Simulation summary

crystal, symmetry, case, functional, energy of formation [eV per atom]
Ni5Pd2Cu, "P4/mmm, no. 123", -, DFT (PBEsol), 0.02
MnFe2Pd, "P4/mmm, no. 123", -, DFT (r2SCAN), -0.25
Ag2PdAl, "P4mm, no. 99", -, DFT (r2SCAN), -0.44
Fe2ZnGa4, "I4/mmm, no. 139", -, DFT (r2SCAN), 0.05
SmPtGeBr7, "Ibam, no. 72", -, r2SCAN+rVV10, -1.11
Mo(N3)3, Pm-3m, -, DFT (PBEsol), 0.34
Sc6Ru8Ir8Si7, "Fm-3m, no. 225", -, DFT (r2SCAN), -0.75
BaRh2Ge2As4, "P2/m, no. 10", spin-restricted, DFT (r2SCAN), -0.38
W4Ge3, "P4/nmm, no. 129", -, DFT (r2SCAN), 0.12
La2SnO4, "P31, no. 144", -, r2SCAN+rVV10, -2.94
Sc6Si, "C2/m, no. 12", -, DFT (r2SCAN), -0.25
Ti2Ga2N, "P-3m1, no. 164", -, DFT (r2SCAN), -0.97
GaV2O4, "Cm, no. 8", -, r2SCAN+U, -2.37
CoFeO3, "R3c, no. 161", -, r2SCANh, -1.56
ScTi3Sb4, "R-3m, no. 166", -, r2SCAN+rVV10, -0.68
TiW2O7, "P-1, no. 2", -, r2SCAN+U+rVV10, -2.46
ordered In0.4Al0.6N, "Pna21, no. 33", -, DFT (r2SCAN), -1.00
CrGa2, P4/mmm, -, DFT (r2SCAN), -0.06
Ga2GeS, "I-42d, no. 122", -, r2SCAN+rVV10, -0.37
Sr5Sn2Ge, Pbcm, -, DFT (r2SCAN), -0.74
Cr2MoO6, "Pbcn, no. 60", -, DFT (r2SCAN), -2.24
AgHgF2, I4/mmm, -, DFT (r2SCAN), -1.22
Ba2LaSnTe2, P-3m1, -, DFT (r2SCAN), -1.45
V3Mn4Ga, Im-3m, -, BEEF-vdW, -0.23